Calculated properties

Compound	Functional	Remark	Result
K0.5Ag0.5SbO3/KTaO3 interface, pseudomorphic on NaTaO3(001)	a dielectric-dependent hybrid with spin–orbit coupling	this method failed a lab check: barrier for electrons	electron barrier from the first layer into the second 1.93 eV
In0.5Ga0.5P/In0.125Al0.5Ga0.375As0.4375P0.5625 on GaAs(001)	HSE06 with spin–orbit coupling	-	electron barrier from the first layer into the second -0.00992 eV; hole barrier from the first layer into the second -0.00346 eV; calculated first layer's gap 1.94 eV; calculated second layer's gap 1.93 eV